First-principles data

## amorphous InGaZnO4, O atom (bonded to 1 In and 3 Zn; 2.65 Å from the defect) at an O vacancy holding one H (charge -1; as H on metal; the missing O was bonded to 1 In and 3 Zn; nearest metals Zn at 1.7 Å, Zn at 1.9 Å, Zn at 2.6 Å, In at 3.1 Å and Ga at 3.3 Å)
r2SCAN results
remark: such values missed their lab check; a learned potential made the glass; metals trap two of the electrons, and in HSE06 such forms are almost never as stable as charge +1
C_Q (e²qQ/h) of ¹⁷O: -1.58 MHz
EFG asymmetry parameter η: 0.50